Computed values

With PBEsol, we obtain for Ga substituting for Ge (next to 3 Hf and 6 Rh) in HfRhGe [P31m] (1 in 9) a density of states within about 0.4 eV of the Fermi energy of 0.585 states/eV per atom.
With r2SCAN, we obtain for a (010)-oriented BiClO₂Sr surface [P2₁/m] (4.2 Å thick film) an ionisation energy of 6.04 eV.
Calculations on a nanosheet of Sb₆SeTe₈ [C2/m] (thickness 1 layer) with r2SCAN+D3(BJ) yield a formation energy from the elements of -0.09 eV per atom.
With PBEsol, we obtain for the (110) surface of Pt3Zn2 [P4/mmm] (7.9 Å film) an E_vac − EF of 5.08 eV.
Calculations on a (110)-oriented CoFeTiV surface [F4̄3m] (4.1 Å thick film) with BEEF-vdW yield a total magnetic moment per atom of 0.00 μB/atom.
With PBEsol, we obtain for Bi substituting for Te (next to 4 Hg) in Cd₂Hg₂MgTe₅ [F222] (site fraction 1/15) a substitution energy of 1.24 eV.
With LDA, we obtain for a neutral Zn self-interstitial in As₃CdCsZn₃ [Pmm2] (32-atom supercell) (remark: doubtful) a total spin magnetic moment of the cell of 0.000 μ_B.
With PBEsol, we obtain for AuCsH₃ [I4/mmm] an atomic volume of 17.3 Å3/atom.
With r2SCAN, we obtain for Ni substituting for Cu in Al₂CuO₄ [Fddd] (site fraction 1/4) a spin polarisation of the electronic states near the Fermi level of -96.21 %, a total spin magnetic moment of the cell of 5 μ_B and a highest spin moment of any atom of 1.829 μ_B.
Calculations on the (10-11) surface of W6Ni7 [R-3m] (12.1 Å film) with r2SCAN+rVV10 yield a surface energy of 3.65 J/m².
Calculations on a (001)-oriented Al₂LuNi surface [Cmcm] (13.5 Å thick film) with PBEsol yield a density of states within about 0.2 eV of the Fermi energy of 0.594 states/eV per atom.
With PBEsol, we obtain for BaCa₄Pb₃Te₈ [I4/mmm] a computed VBM–CBM gap of 1.20 eV.
Calculations on Al₂Cu₄GaInS₈ [Amm2] with SCAN (remark: doubtful: it includes the strain energy of another functional's geometry) yield an E_mix (ref. Cu₂InAlS₄ and Cu₂GaAlS₄, both I4̄2m) of 5.334 meV atom⁻¹.
With HSE06, we obtain for a neutral Cu interstitial defect in Ga₃In₄N₇ [R3m] (42-atom host supercell, chemical potentials taken from the elemental phases) (remark: doubtful: it includes the strain energy of another functional's geometry) a defect formation energy of 3.39 eV.
With r2SCAN, we obtain for a (110)-oriented CaGeLi₂ surface [Fm3̄m] (9.3 Å thick film) an average nearest-neighbor distance of 2.757 Å, a slab thickness between the outermost nuclei of 10.09 Å and a minimum nearest-neighbour distance of 2.520 Å.
Calculations on a (110)-oriented O₈Sr₂Zr₃ surface [C2/m] (11.2 Å thick film) with PBEsol yield a surface energy of 1.01 J/m².
With LDA, we obtain for a neutral Cu interstitial defect in ordered GaAs₀.₂₅Sb₀.₇₅ [P4̄m2] (32-atom host supercell, chemical potentials taken from the elemental phases) a defect formation energy of 1.54 eV.
Calculations on a (001)-oriented Nb₅PtRu₆ surface [Immm] (6.3 Å thick film) with PET-OMAD-S (machine-learned potential) yield a surface energy of 2.67 J/m².
Calculations on a (110)-oriented CuZn₈ surface [I4/mmm] (11.4 Å thick film) with r2SCAN (remark: doubtful) yield a density of states within about 0.2 eV of the Fermi energy of 0.320 states/eV per atom.
With vdW-DF2, we obtain for P substituting for O (site 4 of 4) in K6CuSi2O8 [P-1] (1 in 16) (remark: doubtful: the run may have ended in a false, metastable or unconverged electronic or spin state) a total spin magnetic moment of the cell of 0.919 μ_B and a highest spin moment of any atom of 0.307 μ_B.
Calculations on a neutral Se-site vacancy (site 7 of 7) in a sheet of Hf₂Se₇TeTi₂ (36-atom supercell) with r2SCAN+SOC yield a density of states within about 0.4 eV of the Fermi energy of 0.404 states/eV per atom.
Calculations on a neutral Pt-site vacancy in CoPtRuV [Pmmm] (32-atom supercell) with BEEF-vdW yield a density of states within about 0.4 eV of the Fermi energy of 0.979 states/eV per atom.
Calculations on a (010)-oriented AgInMgSe₃ surface [Cm] (6.4 Å thick film) with LAK yield an ionisation energy of 5.76 eV.
With vdW-DF, we obtain for La₄ScY₄ [I4/mmm] a lowest optical-branch frequency at the BZ center (negative for an imaginary mode) of 63.94 cm^-1.